1. ZrCl4 on unpassivated GaP(110), molecular adsorption, coverage 0.80 nm⁻²: r2SCAN+rVV10 shortest interfacial Zr-Ga bond, adsorbate Zr to substrate Ga 3.15 angstrom, shortest interfacial Zr-P bond, adsorbate Zr to substrate P 2.90 angstrom, shortest interfacial Cl-Ga bond, adsorbate Cl to substrate Ga 2.42 angstrom, largest Zr-Cl bond length change, adsorbed minus free molecule 0.237 angstrom